Co2ZrSi2 (I4/mmm), Be substituting for Co, 1 in 10 | TM | DOS near E_F (about ±0.4 eV): 0.544 states/eV per atom
AlY₂Zn₂ (No. 127) | PET-OMat-S (machine-learned potential) | cell volume per atom: 21.8 Å^3/atom
Ge₆Pd₃Pt₅Si₂ (No. 6) | DFT-r2SCAN | lattice parameter a: 5.721 Å | cell length b: 7.269 Å | c-axis length: 6.151 Å
Ir2Sb2SeS (P21) | DFT-HSE06 | ρ: 10.73 g/cm3 | average nearest-neighbor distance: 2.505 Å | lattice parameter a: 6.114 Å | cell length b: 6.115 Å | c-axis length: 6.116 Å | β (conventional cell): 90.70 deg
NiPdSn₂ (No. 164), (101̄0) face, 10.4 Å thick film | BEEF-vdW (remark: doubtful: it includes the strain energy of another functional's geometry) | surface energy γ: 0.94 J/m²
Co₂LaZn₅ (No. 71) | DFT-HSE06 | DOS near E_F (about ±0.4 eV): 0.427 states/eV per atom
Ge₃HfPd₃Sc₂ (No. 38), neutral Sc_{Pd} (4-fold site), supercell of 36 atoms | DFT-PBEsol | DOS near E_F (about ±0.4 eV): 0.541 states/eV per atom
BaCa₄Sr₈ (No. 87), (100) face, 7.4 Å thick film | DFT-PBEsol | DOS near E_F (about ±0.2 eV): 1.364 states/eV per atom